Hf2GeSiO8 in #35 | GGA-PBEsol | aggregate shear-wave velocity VS: 4.035 km s⁻¹ | Debye temperature from elastic wave velocities: 611.8 K
W2V3MoCr2 in #107 | MACE-MPA-0 (machine-learned potential) | aggregate shear-wave velocity VS: 2.942 km s⁻¹ | Debye temperature from elastic wave velocities: 408.9 K
Mg4STeSe2 in #38 | SevenNet-l3i5 (machine-learned potential) | aggregate shear-wave velocity VS: 2.430 km s⁻¹ | Debye temperature from elastic wave velocities: 267.6 K
Cs2Li4LaAcAs4 in #12 | GGA-PBEsol | aggregate shear-wave velocity VS: 2.087 km s⁻¹ | Debye temperature from elastic wave velocities: 228.6 K
Pt6MgAl in #225 | optB86b-vdW | aggregate shear-wave velocity VS: 2.334 km s⁻¹ | Debye temperature from elastic wave velocities: 315.3 K
HfPtSi in #44 | r²SCAN | aggregate shear-wave velocity VS: 2.524 km s⁻¹ | Debye temperature from elastic wave velocities: 330.2 K
Zn2CdAl3Bi3Te3 in #8 | PET-MAD-S 1.6+D3(BJ) (machine-learned potential) | aggregate shear-wave velocity VS: 1.888 km s⁻¹ | Debye temperature from elastic wave velocities: 199.6 K
YSc2In2N5 in #12 | GGA-PBEsol | aggregate shear-wave velocity VS: 4.122 km s⁻¹ | Debye temperature from elastic wave velocities: 589.4 K
ZnScInSSe3 in P1 | PET-OMat-S (machine-learned potential) | aggregate shear-wave velocity VS: 1.664 km s⁻¹ | Debye temperature from elastic wave velocities: 182.9 K
MgCd2Zn2S5 in Imm2 | GGA-PBEsol | aggregate shear-wave velocity VS: 2.349 km s⁻¹ | Debye temperature from elastic wave velocities: 280.8 K
VMn3Sn2C2 in #156 | GGA-PBEsol | aggregate shear-wave velocity VS: 3.182 km s⁻¹ | Debye temperature from elastic wave velocities: 456.0 K
Rh3NiGa2 in #164 | HISS | aggregate shear-wave velocity VS: 3.187 km s⁻¹ | Debye temperature from elastic wave velocities: 448.5 K
Au2HgSiSSe3 in #8 | BEEF-vdW | aggregate shear-wave velocity VS: 0.966 km s⁻¹ | Debye temperature from elastic wave velocities: 106.3 K
Mn4CN in #43 | PET-OMat-S (machine-learned potential) | aggregate shear-wave velocity VS: 3.639 km s⁻¹ | Debye temperature from elastic wave velocities: 560.8 K
InAl2NAs2 in #8 | HSE06 | aggregate shear-wave velocity VS: 3.188 km s⁻¹ | Debye temperature from elastic wave velocities: 394.0 K
CdMg2ZnSeTe3 in #38 | HSE06 | aggregate shear-wave velocity VS: 1.881 km s⁻¹ | Debye temperature from elastic wave velocities: 199.5 K
Cs2Na3LiAsP in #6 | GGA-PBEsol | aggregate shear-wave velocity VS: 1.374 km s⁻¹ | Debye temperature from elastic wave velocities: 147.2 K
IrRu in #51 | PET-OMAD-S (machine-learned potential) | aggregate shear-wave velocity VS: 3.303 km s⁻¹ | Debye temperature from elastic wave velocities: 457.4 K
Sr3Ca3Ag4Zn2 in #12 | PET-OMAD-S (machine-learned potential) | aggregate shear-wave velocity VS: 1.934 km s⁻¹ | Debye temperature from elastic wave velocities: 216.0 K
LuIn3O4F4 in #1 | GGA-PBEsol | aggregate shear-wave velocity VS: 2.342 km s⁻¹ | Debye temperature from elastic wave velocities: 335.0 K
KInSiGeO6 in #5 | GGA-PBEsol | aggregate shear-wave velocity VS: 3.315 km s⁻¹ | Debye temperature from elastic wave velocities: 469.0 K
Li3ClI2 in Imm2 | GGA-PBEsol | aggregate shear-wave velocity VS: 1.373 km s⁻¹ | Debye temperature from elastic wave velocities: 152.5 K
K2LaYTe4 in #10 | GGA-PBEsol | aggregate shear-wave velocity VS: 1.883 km s⁻¹ | Debye temperature from elastic wave velocities: 188.6 K
Cs2NaAlBr5F in I4mm | GGA-PBEsol | aggregate shear-wave velocity VS: 1.556 km s⁻¹ | Debye temperature from elastic wave velocities: 168.0 K